Calculations on SrIr2Si2 (I4/mmm) with HSE03 yield a calculated band gap of 0.00 eV.
Calculations on CuIO6Sr (P312, No. 149) (-0.75% uniaxial deformation along [1-100]) with HISS yield a wavenumber of the lowest-lying optical phonon at the Brillouin zone centre (negative if imaginary) of 126.4 1/cm.